Calculated properties

At the r2SCAN+rVV10 level, BaSr2As2 [P-3m1] (at 600 K) shows a median mean free path Λ of thermal energy carriers of 10 nm, a median phonon group velocity (heat-carrying modes) of 2.2 km/s and a median relaxation time τ of the heat carriers of 4.3 ps.
At the r²SCAN level, Ti2Ru3As2 [R3m, #160] (at 300 kelvin) shows a median mean free path Λ of thermal energy carriers of 28 nm, a median phonon group velocity (heat-carrying modes) of 2.9 km/s and a median relaxation time τ of the heat carriers of 9.2 ps.
At the r2SCAN+rVV10 level, K3BP2 [C2/c, #15] (at 300 kelvin) shows a median mean free path Λ of thermal energy carriers of 11 nm, a median phonon group velocity (heat-carrying modes) of 2.5 km/s and a median relaxation time τ of the heat carriers of 3.6 ps.
At the r2SCAN+U+rVV10 level, γ-FeO(OH) [Cmc21] (at 600 K) shows a median mean free path Λ of thermal energy carriers of 26 nm, a median phonon group velocity (heat-carrying modes) of 3.7 km/s and a median relaxation time τ of the heat carriers of 5.7 ps.